Simulation summary

compound; symmetry; system; theory; remark; result
trigonal Te; P3121; -; DFT (r2SCAN); -; minimum optical phonon frequency ω_min at the Γ point (imaginary modes negative) 82.21 cm-1
1T-niobium ditelluride; P-3m1; -1.5% equibiaxial strain in (0001); PBE+D3(BJ); -; minimum optical phonon frequency ω_min at the Γ point (imaginary modes negative) 112.1 cm-1
AlGa2P3; P3m1; (0001) in-plane biaxial strain of +2%, no out-of-plane cell relaxation; CHGNet 0.3.0 (machine-learned potential); -; minimum optical phonon frequency ω_min at the Γ point (imaginary modes negative) 55.76 cm-1
InScN2; C2/m; -0.75% equibiaxial strain in (001); DFT (PBEsol); -; minimum optical phonon frequency ω_min at the Γ point (imaginary modes negative) 129.2 cm-1
W2TaZrN4; R-3m; -; PET-OMAD-S (machine-learned potential); -; minimum optical phonon frequency ω_min at the Γ point (imaginary modes negative) -96.43 cm-1
Ni7Co2Fe3; Pmmm; -; EAM (force field); -; minimum optical phonon frequency ω_min at the Γ point (imaginary modes negative) 106.7 cm-1
NbZrPb2O6; P4mm; -; SevenNet-l3i5 (machine-learned potential); -; minimum optical phonon frequency ω_min at the Γ point (imaginary modes negative) -59.23 cm-1
ZnMgCl4; C2/m; -0.8% equibiaxial strain in (100); MACE-MPA-0+D3(BJ) (machine-learned potential); -; minimum optical phonon frequency ω_min at the Γ point (imaginary modes negative) 90.90 cm-1
cesium hexachlorogermanate (Cs2GeCl6); Fm-3m; (001) in-plane biaxial strain of -2.25%, no out-of-plane cell relaxation; PET-MAD-S 1.6 (machine-learned potential); -; minimum optical phonon frequency ω_min at the Γ point (imaginary modes negative) 71.93 cm-1
TaCo6GeSi; P-6; -; MACE-MPA-0 (machine-learned potential); -; minimum optical phonon frequency ω_min at the Γ point (imaginary modes negative) -44.73 cm-1
CsCuH2O2; C2; -; MACE-MPA-0+D3(BJ) (machine-learned potential); -; minimum optical phonon frequency ω_min at the Γ point (imaginary modes negative) -102.2 cm-1
Cr4CdCoO8; F-43m; -; PET-OMat-S (machine-learned potential); not the ground state; minimum optical phonon frequency ω_min at the Γ point (imaginary modes negative) 144.1 cm-1
MgCd3S2Se2; Cmm2; -; MACE-MPA-0+D3(BJ) (machine-learned potential); -; minimum optical phonon frequency ω_min at the Γ point (imaginary modes negative) 37.23 cm-1
Na3As-type sodium phosphide; -; -; PW91; -; minimum optical phonon frequency ω_min at the Γ point (imaginary modes negative) -102.1 cm-1
Re3MoS4Te4; R3m; -; PET-MAD-S 1.6 (machine-learned potential); -; minimum optical phonon frequency ω_min at the Γ point (imaginary modes negative) 95.07 cm-1
NbTaN2; Imm2; -; DFT (PBEsol); -; minimum optical phonon frequency ω_min at the Γ point (imaginary modes negative) 195.8 cm-1
AlCuCs2I6; Fm-3m; -; DFT (PBE); -; minimum optical phonon frequency ω_min at the Γ point (imaginary modes negative) -54.00 cm-1
gallium selenide (GaSe); -; free-standing 2D crystal, uniaxial strain εxx = +1%, x ∥ shortest lattice vector; DFT (r2SCAN); -; minimum optical phonon frequency ω_min at the Γ point (imaginary modes negative) 56.61 cm-1
SiGe; Pm; -1% strain applied along the [001] axis; MACE-MPA-0 (machine-learned potential); -; minimum optical phonon frequency ω_min at the Γ point (imaginary modes negative) 78.11 cm-1
AlNiCoTa; P4mm; -; DFT (PBE); -; minimum optical phonon frequency ω_min at the Γ point (imaginary modes negative) 135.3 cm-1
α′-InAg3; Pm-3m; +0.5% equibiaxial strain in (110); SevenNet-l3i5 (machine-learned potential); -; minimum optical phonon frequency ω_min at the Γ point (imaginary modes negative) 68.90 cm-1
ScGaN2; R-3m; -0.5% biaxial strain in the (0001) plane; DFT (PBE); -; "minimum optical phonon frequency ω_min at the Γ point (imaginary modes negative) 127.6 cm-1; orientationally averaged electronic relative permittivity εr,∞ 9.024"
Cu2Ni2Co; R3m; -; EAM (force field); -; minimum optical phonon frequency ω_min at the Γ point (imaginary modes negative) 77.49 cm-1
Al3BN4; P-43m; +1.2% equibiaxial strain in (001); DFT (PBEsol); -; "minimum optical phonon frequency ω_min at the Γ point (imaginary modes negative) 328.4 cm-1; orientationally averaged electronic relative permittivity εr,∞ 4.913; n_avg (long-wavelength limit, mean over directions) 2.216; birefringence (ne − no) 0.001"